Computed values

PBEsol ΔSCF on r2SCAN+rVV10 geometries run on a-SiO₂ (4.1 OH/nm²), F atom (in CF2; bonded to C; one of 2 alike) of reacted CF2 (inserted into a surface Si-O bond), adsorbed at a surface density of 0.69 × 10¹⁴ per cm² (remark: not checked against measurements; one small patch, and a learned potential made the glass; the surface is metastable, as it has a lower form; other products may be lower) finished: core-level F 1s binding-energy shift (relative to F bonded to C in gaseous CF2) = -3.23 eV
RPBE ΔSCF on r2SCAN+rVV10 geometries run on clean TiN(100), F atom (in C4F6; bonded to C; F-C 1.35 Å; one of 2 alike) of reacted octafluorocyclobutane (split into C4F6 (on Ti) and 2 × F (on Ti)), adsorbed at a surface density of 0.86 × 10¹⁴ per cm² (remark: not checked against measurements; other products may be lower; a charge-transfer final state, so the main line may lie higher) finished: core-level F 1s binding-energy shift (relative to F bonded to C in gaseous C4F8, after adding the adsorbate-free surface's work function) = -3.29 eV
r2SCAN ΔSCF run on diamond cubic Si (Fd-3m), S on Si's site next to interstitial F, charge +1, atom: F with 1 Si at 1.62 Å, part of the defect (remark: such values missed their lab check, which had only other elements; one k-point can split like atoms by about 0.3 eV) finished: core-level F 1s binding-energy shift (relative to interstitial F at charge +1) = -2.09 eV, initial-state part of the F 1s shift (relative to interstitial F at charge +1) = -2.23 eV, final-state (screening) part of the F 1s shift (relative to interstitial F at charge +1) = 0.14 eV
HSE06 ΔSCF on r2SCAN+rVV10 geometries run on hydroxylated monoclinic ZrO2(-111), with 4.5 bridging OH per nm², F atom (in C2F3O2; bonded to C; one of 2 alike) of reacted CF3COOH (split into C2F3O2 (on Zr) and H (on O)), coverage 0.75 per nm² (remark: not checked against measurements; other products may be lower) finished: core-level F 1s binding-energy shift (relative to F bonded to C in gaseous CF3COOH) = -1.05 eV